| compound | symmetry | case | theory | result |
|---|---|---|---|---|
| Ga2AlAs3 | Cmc21, No. 36 | [100] axis strained uniaxially by -1.5% | OFR2 | calculated minimum direct energy gap 1.020 eV |
| Li2TlCl5 | I4mm, No. 107 | - | B3PW91 | calculated minimum direct energy gap 3.721 eV; 50th-percentile optical transition energy 10.76 eV |